Calculations on MoTa₃Si₂C₂ (P3m1) (using the Ta₃MoGa₂C₂ cell parameters) with GGA-PBEsol yield a phonon contribution to the basal-plane electrical resistivity at 300 K of 33.83 uOhm cm, a phonon-limited resistivity along the c axis at 300 K of 80.19 uOhm cm, an electron-phonon coupling parameter of 0.789 and an electron mean free path at 300 K of 3.425 nm.
With BEEF-vdW, we obtain for NiTiB (Cmcm) a computed band gap of 0.00 eV.
With HSE, we obtain for RhPrSi (P4/nmm) a DOS near EF (about ±0.2 eV) of 0.466 states/eV per atom, a spin polarisation near the Fermi level of 70.97 % and a largest on-site spin moment of 2.080 μB.
Calculations on RhLaH₆ (R3̄m) with SG4 yield a total (electronic + ionic) dielectric constant of 27.1.
With PET-OMat-S (machine-learned potential), we obtain for Zn₂Ni₃Mo (P4/mmm) a Hill shear modulus of 73.98 GPa, a Young's modulus (Voigt–Reuss–Hill average) of 193.9 GPa, an elastic modulus C11 of 287.1 GPa, an elastic modulus C12 of 93.17 GPa, an elastic modulus C13 of 144.2 GPa and an elastic modulus C33 of 202.8 GPa.
With HISS, we obtain for Si₂CN₄ (Aea2) (uniaxial [100] strain of -2.4%) a lowest q = 0 optical phonon frequency ν_opt (minus sign if imaginary) of 106.1 1/cm.
With SCAN, we obtain for Al₂W₂Nb₃Ti (I4mm) (remark: doubtful: it includes the strain energy of another functional's geometry) an enthalpy of mixing ΔH_mix from the P4/mmm end members Ti₂WAl and Nb₂WAl of -19.44 meV per atom.
With HSE, we obtain for Zn₄Ni₃Hf (I4/mmm) a cell volume per atom of 13.8 Å³/atom.